Simulation summary

We ran LC-ωPBE-D3(BJ)/SMD//B3LYP-D4 on the aqueous oxidation of the Ge-Si bond of Ge(OH)3-SiH3 (a cluster model of SiGe) by HO2⁻ (3 further explicit waters, etchant at 1 mol/L, multistep oxidation) (remark: this method missed its lab check; ωB97M-V's barriers for Ge and SiGe are far above those from measured etch rates) and found that its maximum Gibbs energy rise from the reactants or any on- or off-path minimum to a later transition state at 25 °C is 82.3 kJ mol⁻¹ and its base-10 logarithm of the per-bond Eyring rate in s⁻¹ at 25 °C and an etchant concentration of 1 mol L⁻¹ is -1.6.
When SiHCl2 adsorbed on Ru/Si-terminated CsCl-type RuSi(110) precovered with 16.5 Ru per nm² (slab cell with a surface area of 0.97 nm²) is calculated with rev-vdW-DF2 (remark: this method missed its lab check on clean surfaces; the surface itself rearranges; the program warned about an electronic state; an adsorbed state may be short-lived), the formation energy taking HCl(g), SiH$_4$(g) and H$_2$(g) as reference states is -3.77 eV and the E$_{ads}$ − E$_{ads}$(clean surface), positive if weaker is -0.67 eV.
When a scandium–vacancy defect pair ($\mathrm{Sc_{Hf}}$–$\mathrm{V_{O}}$) in baddeleyite-type HfO$_2$ (O site surrounded by 3 Hf atoms averaging 2.08 Å away, m$_{tot}$(q = +1) = 0 μB, m$_{tot}$(q = 0) = 1 μB, q = 0 not in its ground-state configuration) is calculated with HSE06 (remark: such barriers missed their lab check, and real ones can be far lower), the ΔE$_b$ for e⁻ capture (Marcus), initial charge state +1 is 0.02 eV.
When a shorted capacitor of wurtzite Al0.67Sc0.33N (0001) on Ti-ended TiN(111) and under W(110) (8 cation planes thick, ordered alloy with zigzag chains of the rarer cation, rock-salt TiN and bcc W strained to fit the film, abrupt single-domain model, polarized away from the top interface) is calculated with RPBE on r²SCAN+rVV10 geometries (remark: the same calculation in HSE06 missed its lab check; the bottom electrode is strained by up to 5.6%), the electron barrier Φ$_e$ at the interface with negative bound polarization charge is 0.91 eV, the Schottky barrier for electrons Φ$_{Bn}$ (P toward the contact) is 1.63 eV, the E$_F$ − E$_V$ at the interface that the polarisation points away from is 2.15 eV and the hole SBH at the interface on the head side of the polarization vector is 1.42 eV.
We ran r2SCAN on an O atom (bonded to 2 In and 1 Zn; 3.10 Å from the defect) at an O vacancy (charge 0; the missing O was bonded to 1 In and 2 Zn; nearest metals Zn at 1.2 Å, In at 1.8 Å, Zn at 2.5 Å, Zn at 3.3 Å and Zn at 3.3 Å) in amorphous In-Ga-Zn oxide (In:Ga:Zn = 2:1:3) (remark: such values missed their lab check; a learned potential made the glass) and found that its ¹⁷O quadrupole coupling C_Q (eQV_zz/h) is 5.21 MHz and its quadrupolar asymmetry is 0.21.
When the reaction O-SnCl3* + H2O → O-SnCl2(OH)* + HCl (co-reactant's ligand exchange; following O-H* + SnCl4 → O-SnCl3* + HCl; the grafted Sn is bonded to one O and one OH of the surface) on hydroxylated wurtzite ZnO(0001), OH_br density = 5.6 nm⁻² (br = bridging) (in-plane supercell area 1.08 nm²) is calculated with transition-state theory on r²SCAN+rVV10 (remark: this method missed its lab check on barriers; a higher saddle may lie on the way; the barrier may be largely the molecule's release from another site; the polar slab has an unscreened field; the products lie above the transition state; the saddle may be that of another motion), the log10 r (r in s⁻¹ per free site), from the gas phase at 1 Torr and 400 °C is 1.3, the base-10 logarithm of the rate constant (s⁻¹) at 100 °C, with the adsorbed state as the initial state is -6.1, the base-10 logarithm of the rate constant (s⁻¹) at 200 °C, with the adsorbed state as the initial state is -1.9, the base-10 logarithm of the rate constant (s⁻¹) at 300 °C, with the adsorbed state as the initial state is 0.9 and the base-10 logarithm of the rate constant (s⁻¹) at 400 °C, with the adsorbed state as the initial state is 2.9.
When an isolated Se atom on free-standing graphene containing a 21.8° tilt GB composed of five- and seven-membered rings is calculated with r²SCAN+rVV10 (remark: r2SCAN+rVV10 missed the one such barrier measured; bonds of the sheet break open), the TS energy for crossing the sheet (free-atom reference) is 6.15 eV.
We ran RPBE on intragranular diffusion of Pd in bulk Ru (remark: the same calculation in r2SCAN missed its lab check) and found that its Q = E$_f$ + E$_m$ (E$_f$ = 0 if no defect must form) is 4.63 eV.
We ran HSE06 on r²SCAN geometries on a Ga atom (bonded to 4 O; 3.96 Å from the defect) at an O vacancy (charge 0; the missing O was bonded to 1 In and 2 Ga; nearest metals Ga at 1.3 Å, Ga at 1.4 Å, In at 2.6 Å, Ga at 3.3 Å and In at 3.7 Å) in non-crystalline In-Ga oxide of metal composition In:Ga = 1:5 (remark: such values missed their lab check; a learned potential made the glass; the sign means little, as η is near 1) and found that its ⁷¹Ga quadrupolar coupling constant C_Q is 16.1 MHz.
When Si–N bond cleavage in the silicon nitride cluster model Si(OH)3-NHSi(OH)3 by HF with H3PO4 in aqueous solution (3 additional explicit water molecules, 1 M preassociated etchant, associative pathway) is calculated with LC-ωPBE-D3(BJ)/SMD//B3LYP-D4 (remark: this method missed its lab check; the change with temperature is unreliable; rough, as its top isn't a saddle; ωB97M-V's Si-N barriers are far below those from measured etch rates), the base-10 logarithm of the per-bond Eyring rate in s⁻¹ at 80 °C and a pre-associated etchant concentration of 1 mol L⁻¹ is 6.7 and the base-10 logarithm of the per-bond Eyring rate in s⁻¹ at 160 °C and a pre-associated etchant concentration of 1 mol L⁻¹ is 5.6.
We ran transition-state theory on RPBE with r²SCAN+rVV10's prefactor on a single Ir adatom at a triangular-microfacet step edge (B step) on the (111) face of Au (remark: the same calculation in r2SCAN+rVV10 missed its lab check on barriers; the adatom is metastable, as it's lower once it enters or rearranges the surface; functionals disagree on its spin) and found that its terrace hopping rate per path at 25 °C is 7.2e+08 s⁻¹, its terrace hopping rate per path at 100 °C is 3.5e+09 s⁻¹, its terrace hopping rate per path at 250 °C is 2.2e+10 s⁻¹ and its terrace hopping rate per path at 400 °C is 6.1e+10 s⁻¹.
We ran PBE0-D3(BJ)/SMD//B3LYP-D4 on the Si–N bond-breaking reaction of the SiCN model cluster Si(CH$_3$)$_2$(NH$_2$)-NHSiH$_3$ with HF and H$_3$PO$_4$ in water (associative route in 1 M pre-associated etchant with 3 extra explicit solvent waters) (remark: this method missed its lab check; in ωB97M-V/SMD it lies below a neighboring minimum, so is no barrier from that side) and found that its ΔG of TS2 vs. separated reactants (H transfer, 25 °C) is -25.1 kJ mol⁻¹.
When an O atom (neighbours Ga at 1.82 Å (which has 5 O), Zn at 1.89 Å (4 O), Zn at 1.99 Å (3 O); 2.48 Å from the defect) at an O vacancy (charge 0; the missing O was bonded to 2 Ga and 2 Zn; nearest metals Zn at 1.6 Å, Ga at 1.6 Å, Zn at 2.2 Å, Ga at 2.3 Å and Ga at 3.2 Å) in non-crystalline Ga-Zn oxide of metal composition Ga:Zn = 5:1 (1 eV smearing, energy calibration from the experimental ZnO peak position) is calculated with LAK with a full core hole on r²SCAN geometries (remark: such values missed their lab check; a learned potential made the glass), the photon energy at which the O K-edge absorption cross section first reaches 0.25 Mb is 532.11 eV, the normalized first moment of the O K-edge XAS spectrum over 528–548 eV is 538.69 eV, the location of the 1st of 2 maxima in the O K-edge absorption cross-section is 536.0 eV and the position of the 2nd of 2 oxygen K-edge absorption peaks is 542.0 eV.
We ran r²SCAN+rVV10 on the band of the Si-O stretch of OH bonded to Si (mixed with the motion of the slab's own bonds; the higher in wavenumber of 2 such; 2 modes per cell) at the reacting site after the step O-H* + HfCl4 → O-HfCl3* + HCl on α-cristobalite SiO2(101) with 4.9 single silanols per nm² (1.6 nm² cell) (remark: such values missed their lab check in r2SCAN+rVV10; the product may have lower forms) and found that its lowest harmonic frequency in the band is 967 cm^-1, its harmonic wave number of the uppermost mode in the band is 988 cm^-1, its vibrational wavenumber (harmonic, probing field normal to the surface) is 973 cm^-1 and its IR frequency in the harmonic approximation, with the E-field along the surface is 984 cm^-1.
When a 4-atom Mn cluster on θ-TaN(0001), with a full layer of NH in the places of the next N (lowest form found, unreacted with the surface) is calculated with RPBE (remark: the same calculation in r2SCAN+rVV10 missed its lab check; rests on an intact structure that is metastable against reacting with the surface; an idealized termination), the E$_b$ = [n E$_{adatom}$/slab − E$_{cluster}$/slab − (n − 1) E$_{slab}$]/n is -0.14 eV and the binding energy per atom relative to free atoms (positive = bound) is 1.62 eV.
When a Ga atom (with a share of the trapped electrons; neighbours O at 1.82, 1.87 and 1.94 Å; nearest metal In at 2.59 Å; 2.11 Å from the defect) at an O vacancy holding one H (charge -1; as H on metal; the missing O was bonded to 2 In, 1 Ga and 1 Zn; nearest metals Zn at 2.0 Å, Ga at 2.1 Å, In at 2.3 Å, In at 2.5 Å and In at 3.2 Å) in amorphous In-Ga-Zn oxide (In:Ga:Zn = 3:1:1) is calculated with HSE06 on r²SCAN geometries (remark: such values missed their lab check; a learned potential made the glass; it may ionize in a larger cell; metals trap two of the electrons, and in HSE06 such forms are almost never as stable as charge +1), the ⁷¹Ga quadrupolar coupling constant C_Q is 27.4 MHz and the quadrupolar asymmetry is 0.20.
When gaseous Cu(acac)(py) (name: (acetylacetonato)(pyridine)copper) is calculated with binary-encounter-Bethe (BEB) theory on G0W0 levels//ωB97X-D3(BJ) (remark: not checked against measurements), the σ$_{ion}$ (total, electron impact, 50 eV) is 31.6 Å², the σ$_{ion}$ (total, electron impact, 70 eV) is 34.1 Å², the σ$_{ion}$ (total, electron impact, 100 eV) is 34.0 Å², the σ$_{ion}$ (total, electron impact, 200 eV) is 28.4 Å², the σ$_{ion}$ (total, electron impact, 500 eV) is 17.7 Å² and the σ$_{ion}$ (total, electron impact, 1000 eV) is 11.0 Å².
We ran r2SCAN on Al on Zr's site next to Ga on Hf's site in HfZrO4 [Pc] (polar orthorhombic phase, Hf and Zr in alternate (001) planes, charge -2) and found that its Bader effective charge of an individual O atom at a distance of 4.2 Å from the defect center is -1.29 e, its Bader effective charge of an individual O atom at a distance of 4.4 Å from the defect center is -1.32 e and its Bader effective charge of an individual Zr atom at a distance of 4.5 Å from the defect center is 2.67 e.
We ran rev-vdW-DF2 on solid Li4Na4(OtBu)8 (molecular crystal, space group P21, 4 formula units per primitive cell) and found that its minimum intermolecular C–H distance is 2.80 Å, its shortest C···C contact between neighboring molecules is 3.64 Å and its minimum intermolecular Na–C distance is 4.34 Å.
When a silver substitutional ($\mathrm{Ag_{Ge}}$) in Ge (at the measured lattice, charge -2, spin 1/2, about Cs symmetry, nucleus: Ge with 4 Ge at 2.44 to 2.46 Å, 2.44 Å from the atom with the most spin, mean of 2 alike) is calculated with r²SCAN on HSE06 geometries (remark: probably depends on the cell's size; sensitive to the k-mesh), the spin density integrated over the atom's Voronoi cell is 0.028 electrons.
We ran PBEsol on r²SCAN geometries on vacancy-assisted tantalum migration in orthorhombic ZrSi$_2$ [Cmcm, #63] (on Zr's site, paired with a Zr vacancy, axes c < a < b) (remark: the same calculation in r2SCAN missed its lab check) and found that its extrinsic diffusion activation energy (fixed vacancy concentration) is 5.27 eV.
When the gas-phase dissociative ionization e⁻ + Sb(tBu)Cl2 → Sb(tBu)Cl⁺ + Cl + 2 e⁻ is calculated with CCSD(T)//ωB97X-D3(BJ) (remark: not checked against measurements), the reaction threshold energy from thermochemistry at 0 K is 11.13 eV.
We ran HSE06 on a sulfur–sulfur defect pair ($\mathrm{S_{O}}$–$\mathrm{S_{O}}$) in beta-Ga$_2$O$_3$ (charge +1, spin 1/2, on the O site with 3 Ga at a mean 1.91 Å and the O site with 3 Ga at a mean 1.91 Å, about Ci symmetry, nucleus: O with 3 Ga at 1.84 to 1.95 Å, 3.14 Å from the atom with the most spin, mean of 2 alike) (remark: this charge is never the stable one) and found that its a$_{iso}$(¹⁷O) is -7.12 MHz, its ¹⁷O anisotropic hfi parameter (A∥ − a)/2 is -2.36 MHz, its eQV_zz/h at the ¹⁷O nucleus is 5.36 MHz, its η$_{EFG}$ is 0.58, its spin density integrated over the atom's Voronoi cell is 0.014 electrons and its s-projected spin magnetization within the atom's PAW sphere is 0.001 electrons.
When the reaction OH(surface) + 1/2 Br2(g) → Br(surface) + 1/2 O2(g) + 1/2 H2(g) on hydroxylated MgO(111) surface (13.1 bridging OH per nm²) after substitution of 1.1 OH per nm² with Br (0.92 nm² slab cell) is calculated with HSE06//r²SCAN+rVV10 (remark: not checked against measurements), the mean ΔE$_{rxn}$ from zero up to this coverage is 1.64 eV.
We ran ωB97X-D3(BJ) on gaseous B(CH2CH3)2(CH3) and found that its magnitude of the dipole moment is 0.02 D.
We ran ωB97X-D3(BJ) on the entrance complex for the Ir(CO)$_4$ + HCl abstraction channel of the gas-phase Cl + IrH(CO)$_4$ reaction (multiplicity = 2) and found that its entropy change from the isolated reactants at 298 K and 1 bar is -101.3 J/(mol K), its Ir–Cl bond length (additional bond between the reactants) is 2.47 Å, its Ir–Cl Mayer BO (additional inter-reactant bond) is 0.62, its net Hirshfeld charge on the first reactant moiety is 0.37 e and its spin density summed over the first reactant's atoms is 0.88.
We ran HSE06 on r²SCAN geometries on an O atom (bonded to 1 In and 2 Ga; 3.00 Å from the defect) at interstitial H (charge -1; as a hydroxyl; nearest metals Ga at 2.5 Å, In at 2.6 Å, Zn at 2.6 Å, Zn at 3.0 Å and In at 3.1 Å) in amorphous In-Ga-Zn oxide (In:Ga:Zn = 3:2:1) (remark: such values missed their lab check; a learned potential made the glass; it may ionize in a larger cell; metals trap two of the electrons, and in HSE06 such forms are almost never as stable as charge +1; includes a lasting rearrangement of the glass; the sign means little, as η is near 1) and found that its ¹⁷O quadrupole coupling C_Q (eQV_zz/h) is 4.21 MHz.
We ran r²SCAN-D4//ωB97X-D3(BJ) on the gas-phase oxygen transfer Rh(MeCp) + N2O → RhO(MeCp) + N2 (remark: the same calculation in ωB97M-V missed its lab check on transition metals' reaction enthalpies) and found that its reaction enthalpy ΔH$_r$ (298 K) is -288.4 kJ mol⁻¹.
When palladium replacing zirconium ($\mathrm{Pd_{Zr}}$) in baddeleyite (ZrO$_2$) (μ$_{tot}$(q = +1) = 1 μB, μ$_{tot}$(q = 0) = 0 μB) is calculated with HSE06 (remark: the same atoms are lower as another defect; such energies were too low in their lab check), the vertical luminescence energy for conduction-band electron capture, initial defect charge +1 is 3.60 eV.
When a Ga atom (bonded to 4 O; 3.99 Å from the defect) at interstitial H (charge +1; as a hydroxyl; nearest metals Ga at 2.6 Å, In at 2.7 Å, In at 2.7 Å, Zn at 3.2 Å and Ga at 3.2 Å) in amorphous In-Ga-Zn oxide (In:Ga:Zn = 2:3:1) is calculated with r2SCAN (remark: such values missed their lab check; a learned potential made the glass; includes a lasting rearrangement of the glass), the ⁷¹Ga quadrupolar coupling constant C_Q is -11.7 MHz and the quadrupolar asymmetry is 0.22.
When the nearest metal to an H on metal at an O vacancy holding one H (charge -1; with two electrons trapped on metals) in a-InGaZnO (In:Ga:Zn = 1:3:2) is calculated with LAK ΔSCF on r²SCAN geometries (remark: not checked against measurements; a learned potential made the glass; without the cell's charged background, about 0.2 eV higher per unit of positive charge; some sites may ionize in a larger cell; some sites aren't minima in HSE06; some sites include a lasting rearrangement of the glass; most sites are probably less stable than at charge +1), the average Zn 2p binding energy shift for 9 sites occupied by Zn, with respect to the Zn average in the defect-free film is -0.04 eV, the minimum Zn 2p core-level binding-energy shift over 9 Zn sites (relative to the Zn mean in the defect-free film) is -0.45 eV and the shift in Zn 2p core-electron binding energy (ΔCEBE) from the Zn average of the film without defects, maximum of 9 zinc sites is 0.38 eV.
When the reaction Hf-O + HBr → Hf-Br + H-O of one molecule with one Hf-O bond in amorphous Hf2Si2O5N2 (at one 1.97 Å bond picked as typical, with the attacked Hf bonded to 4 O and 2 N, and the leaving O to 2 Hf at an angle of 132° to the bond) is calculated with PBE0-D3(BJ) on r²SCAN+rVV10 geometries (remark: the same calculation in r2SCAN+rVV10 missed its lab check on reaction energies; a learned potential made the glass; other bonds change too; the search is unsure in glasses with a metal; the molecule falls apart with no barrier; the attacked bond doesn't fully break), the reaction energy relative to the gas-phase molecule and the pristine glass (negative = exothermic) is 0.68 eV.